Computed values

film of SiO$_{2}$ on (001) Si$_{0.75}$Ge$_{0.25}$ fully strained to Si, Ge atom (bonded to 3 Si at 2.42 to 2.71 Å and 1 Ge at 2.44 Å; 3.5 Å from the defect's centre; 6.5 Å into the Si0.75Ge0.25 from the other interface) at a Si vacancy (charge -2; 8.9 Å into the Si0.75Ge0.25 from the interface) in a stack by r2SCAN ΔSCF on HSE06 geometries (remark: atoms' shifts narrowly missed their lab check; one small model of the interface; the alloy is an ordered stand-in) => Ge 2p core-level shift (CLS) referenced to the same atom in the defect-free cell -0.98 eV